## barium hydroxybromide [Pnma], (100) surface, Br termination above O
r2SCAN results
surface energy: 0.42 J/m2

## Ruddlesden–Popper O7Sr3Ti2 [I4/mmm], vanadium on the titanium site
HSE06 results
zero phonon line (hole capture at charge 0): 1.81 eV
relaxation energy (hole capture at charge 0): 0.99 eV
mean phonon energy (hole capture at charge 0): 84 meV
lower bound on the Huang Rhys factor (hole capture at charge 0): 11.9
classical barrier to nonradiative capture (hole capture at charge 0): 0.17 eV
emission peak if radiative (hole capture at charge 0): 0.81 eV

## Mg2O3Zn [Cmc21], lithium on the zinc site
r²SCAN with HSE06 band edges results
remark: further charges may be stable
emission width at 300 K (electron capture at charge 0): 0.63 eV

## Ag2SiTe4Zn [I-4], nitrogen on the tellurium site, Δμ at the growth limit of lowest defect ΔH_f
r²SCAN+rVV10 with HSE06 band edges results
formation energy with Fermi level in mid gap: 3.03 eV